First-principles data

| crystal | symmetry | system | functional | remark | result | lab value |
|---|---|---|---|---|---|---|
| TaWCSi | R3m | (0001) in-plane biaxial strain of +2% | PET-MAD-S 1.6 (machine-learned potential) | - | volume 13.6 Å^3/atom | - |
| Na6MnO4 | P6_3mc | - | PET-OMat-S (machine-learned potential) | - | incompressibility 49 GPa | - |
| Mn3Co3Sn2 | Amm2 | - | r2SCAN meta-GGA | - | net spin moment 2.05 μ_B/atom | - |
| HfZrAl3C4 | P-6m2 | - | DFT-LDA | doubtful | D(E) averaged from about 0.4 eV below to about 0.4 eV above EF 0.106 states/eV per atom | - |
| InBN2 | R3 | - | r²SCAN+D3(BJ) | - | ρ 5.214 g/cm^3; mean NN distance 1.629 Å; unit cell dimension a 5.110 Å; c-axis lattice parameter 19.47 Å; In-site bond length averaged over the 3 nearest neighbours 2.064 Å | - |
| Fe3Pt2Co3 | P-4m2 | ε_biax = +1% in the (001) plane, all other strains zero | DFT (PBE) | - | calculated E_gap 0.00 eV | - |
| Zr3Hf3N8 | Imm2 | - | PET-MAD-S 1.6 (machine-learned potential) | - | incompressibility 220 GPa | - |
| Ga2AlAs2Sb | P3m1 | - | PET-OMat-S (machine-learned potential) | - | E_f -0.28 eV atom⁻¹ | - |
| Ba2PbHf3O9 | P4/mmm | - | MACE-MPA-0 (machine-learned potential) | - | Hill shear modulus 92.23 GPa; Young's modulus E in the Hill approximation 233.4 GPa; elastic tensor component C11 306.6 GPa; elastic tensor component C12 97.19 GPa; elastic tensor component C13 93.91 GPa; elastic tensor component C33 306.6 GPa | - |
| Zn2GaAl3O8 | Cm | - | SevenNet-l3i5 (machine-learned potential) | - | softest optical mode frequency at q = 0 (negative if unstable) 107.3 cm⁻¹ | - |
| BaB2C6 | Amm2 | - | PET-OMat-S (machine-learned potential) | without LO-TO splitting | highest optical phonon frequency at Γ 1389 cm⁻¹ | - |
| InS | Fm-3m | - | PET-OMAD-S (machine-learned potential) | doubtful: it includes the strain energy of another functional's geometry | E_f -0.46 eV atom⁻¹ | InS (Pnnm): formation enthalpy -138.1 kJ/mol (298.15 K) |
| ScInN2 | P4/mmm | - | RPBE | - | volume 12.5 Å^3/atom | - |
| InGaSSe | P3m1 | (0001) in-plane biaxial strain of +4.5% | PBE+D3(BJ) | - | out-of-plane strain normal to (0001) -3.013 % | - |
| beta-Si3N4 | P6_3/m | - | revPBE | doubtful: it includes the strain energy of another functional's geometry | relative total energy (Fd-3m phase taken as zero) -136.0 meV/atom | - |
| NiMo | Pm-3m | - | MACE-MPA-0 (machine-learned potential) | doubtful: the cell is unstable against strain in DFT | elastic tensor component C11 89.41 GPa; elastic tensor component C12 255.7 GPa; elastic tensor component C44 76.42 GPa | - |
| IrPt2NiSi4 | Pm | - | SevenNet-0 (machine-learned potential) | - | volume 14.4 Å^3/atom | - |
| SiSbCl | P3m1 | - | WC | doubtful | D(E) averaged from about 0.2 eV below to about 0.2 eV above EF 0.246 states/eV per atom | - |
| GeSi2N4 | P2_1/m | - | GFN1-xTB (tight binding) | - | electron effective mass m* 0.98 m0 | - |
| TaSnS4 | P-6m2 | - | PBE+D3(BJ) | without LO-TO splitting | highest optical phonon frequency at Γ 382 cm⁻¹ | - |
| TaW3S8 | Cm | (100) in-plane biaxial strain of -1% | GFN1-xTB (tight binding) | - | volume 16.3 Å^3/atom | - |
| LaTiAsO6 | P312 | at the lattice parameters of LaTiSbO6 | DFT (PBE) | - | static dielectric constant ε0 35.8 | - |
| HgZnS2 | P3m1 | +2% uniaxial strain along [11-20] | DFT (PBE) | - | unit cell dimension a 4.018 Å; c-axis lattice parameter 20.00 Å; ρ 5.800 g/cm^3; mean NN distance 2.445 Å; minimum distance from S to its nearest neighbors 2.351 Å; first-shell S bond distance (max.) 2.568 Å | - |
| Sc4InN5 | I4/mmm | uniaxially strained by +1% along [110] | PET-OMat-S+D3(BJ) (machine-learned potential) | - | volume 11.6 Å^3/atom | - |
| Ba2SnZrO6 | P4/mmm | - | DFT (PBE) | - | E_f -2.79 eV atom⁻¹ | - |
| MgSnS2 | - | isolated sheet, +4% uniaxial strain along the shortest lattice vector | HSE06@PBE | doubtful | CBM depth below vacuum 4.46 eV | - |
| Y2ScGaN4 | R-3m | uniaxially strained by -3% along [1-100] | DFT (PBEsol) | - | harmonic mean of the directional hole effective masses 0.591 m0; total energy per atom referenced to zero strain 8.026 meV/atom; uniaxial stress (tension positive) -7.176 GPa | - |
| RuCoSnAl | P4mm | -2% biaxial strain in the (001) plane | DFT (PBE) | - | net spin moment 0.10 μ_B/atom | - |
| AlB2N2P | Imm2 | ε_biax = -3.6% in the (001) plane, all other strains zero | DFT (PBEsol) | - | D(E) averaged from about 0.2 eV below to about 0.2 eV above EF 0.109 states/eV per atom; total energy per atom referenced to zero strain 38.41 meV/atom; mean in-plane normal stress in the tension-positive convention -14.16 GPa | - |
| Nb4Te3 | R-3m | at the lattice parameters of Bi4Te3 | DFT (PBEsol) | - | mean NN distance 2.748 Å; mean first-shell distance at the Nb site 2.760 Å | - |
| monoclinic Li2MnO3 | - | ε_biax = +3% in the (001) plane, all other strains zero | DFT-LDA | - | net spin moment 0.00 μ_B/atom | - |
| Au3Ag4In5 | P3m1 | (0001) in-plane biaxial strain of +1% | r²SCAN+rVV10 | - | D(E) averaged from about 0.4 eV below to about 0.4 eV above EF 0.333 states/eV per atom | - |